Computed values

Cu (Fm-3m), substitutional Mo on the Cu site at the (111) intrinsic stacking fault / r²SCAN (remark: this method missed its lab check) / change in fault energy per 1% of sites, estimated for a dilute random solid solution: 3.0 mJ/m²
Ru (P6_3/mmc), substitutional Te solute on the Ru site at the (0001) growth fault (I1) / r²SCAN (remark: this method missed its lab check; the reference site may not be converged) / change in fault energy per 1% of sites, estimated for a dilute random solid solution: -27.5 mJ/m²
Ir (Fm-3m), substitutional Zn on the Ir site at the (111) intrinsic stacking fault / r²SCAN (remark: this method missed its lab check) / change in fault energy per 1% of sites, estimated for a dilute random solid solution: -20.1 mJ/m²
Pt (Fm-3m), Ge replacing Pt at the coherent twin interface with (111) twin plane / r²SCAN (remark: this method missed its lab check) / change in fault energy per 1% of sites, estimated for a dilute random solid solution: -1.4 mJ/m²